Within DD-PBE0 on HSE06 geometries, the lithium–nitrogen complex (LiGa–NO) in beta-gallium sesquioxide in C2/m (charge +1, spin 1, on the Ga site with 4 O at a mean 1.84 Å and the O site with 3 Ga at a mean 1.91 Å, about C1 symmetry, nucleus: Ga with 4 O at 1.83 to 1.85 Å, 3.99 Å from the atom with the most spin) (remark: the isotropic part lacks core polarization) is found to have an A_iso(⁶⁹Ga) of 4.88 MHz and an anisotropic part (A∥ − a_iso)/2 of the ⁶⁹Ga hyperfine interaction of 0.69 MHz. Rhodium in an interstitial position (Rhᵢ) in gallium mononitride (charge +2, spin 1/2, about Cs symmetry, nucleus: Ga with 4 N at 1.93 to 2.01 Å, 4.14 Å from the atom with the most spin, mean of 2 alike) was studied in HSE06 hybrid DFT (remark: the isotropic part lacks core polarization), where its A_iso(⁶⁹Ga) equals 29.3 MHz and its anisotropic part (A∥ − a_iso)/2 of the ⁶⁹Ga hyperfine interaction equals 1.80 MHz. Within DD-PBE0 on HSE06 geometries, the arsenic–tellurium complex (AsGa–TeAs) in gallium monoarsenide (charge 0, spin 1/2, about C3v symmetry, nucleus: Ga with 4 As at 2.44 to 2.45 Å, 7.13 Å from the atom with the most spin, mean of 3 alike) (remark: rough, as it's sensitive to the k-mesh; the isotropic part lacks core polarization) is found to have an A_iso(⁶⁹Ga) of 34.3 MHz and an anisotropic part (A∥ − a_iso)/2 of the ⁶⁹Ga hyperfine interaction of 1.51 MHz. Within HSE06 hybrid DFT, C on O's site next to Ga on Al's site in alpha-Al2O3 in R-3c (charge +3, spin 1/2, about C1 symmetry, nucleus: Ga with 5 O at 1.91 to 2.05 Å and 1 C at 2.12 Å, part of the defect, 2.12 Å from the atom with the most spin) (remark: the isotropic part lacks core polarization) is found to have an A_iso(⁶⁹Ga) of 96.8 MHz and an anisotropic part (A∥ − a_iso)/2 of the ⁶⁹Ga hyperfine interaction of 19.0 MHz. The cadmium–oxygen complex (CdGa–OP) in gallium monophosphide (charge -1, spin 1/2, about C3v symmetry, nucleus: Ga with 4 P at 2.36 to 2.37 Å, 7.9 Å from the atom with the most spin, mean of 6 alike) was studied in DD-PBE0 on HSE06 geometries (remark: this charge is never the stable one; probably depends on the cell's size; rough, as it's sensitive to the k-mesh; the isotropic part lacks core polarization), where its A_iso(⁶⁹Ga) equals 44.9 MHz and its anisotropic part (A∥ − a_iso)/2 of the ⁶⁹Ga hyperfine interaction equals 0.90 MHz.